{"compound": "hexagonal Zr6CrSb2", "space_group": "#189", "method": "r²SCAN", "formation energy [eV per atom]": -0.48}
{"compound": "tetragonal MgCu2As2", "space_group": "#139", "method": "r²SCAN", "formation energy [eV per atom]": -0.08}
{"compound": "tetragonal MgGa", "space_group": "#123", "method": "r²SCAN", "formation energy [eV per atom]": -0.13, "expt.": "MgGa (I41/a): formation enthalpy -21.07 kJ/mol (derived from measured fusion and liquid mixing enthalpies, fusion and mixing calorimetry)"}
{"compound": "Ba6RhAu2", "space_group": "Pnnm", "method": "r²SCAN", "formation energy [eV per atom]": -0.48}
{"compound": "tetragonal LaNiZnSn2", "space_group": "#129", "method": "r²SCAN", "formation energy [eV per atom]": -0.58}
{"compound": "tetragonal MgPd6Pt2", "space_group": "#136", "method": "r²SCAN", "formation energy [eV per atom]": -0.26}
{"compound": "SrSb", "space_group": "P-62m", "method": "r²SCAN+rVV10", "formation energy [eV per atom]": -1.16}
{"compound": "tetragonal La2Ni3CuGe4", "space_group": "#115", "method": "r²SCAN", "formation energy [eV per atom]": -0.68}